{"formula": "LiSrAsO4", "sg": "I-4", "xc": "r²SCAN", "net magnetic moment μ [Bohr magnetons per atom]": 0.00}
{"formula": "CrLiGeO4", "sg": "P4122, no. 91", "xc": "r²SCAN+U", "net magnetic moment μ [Bohr magnetons per atom]": 0.00}